DFT results

With r²SCAN, we obtain for tetragonal Ti₂MnNiPt₂Al₂ (P4̄m2) a colour CIELAB (L*) of 77, a colour CIELAB (a*) of 0.00, a colour CIELAB (b*) of -2 and a colour CIELAB (C*) of 2.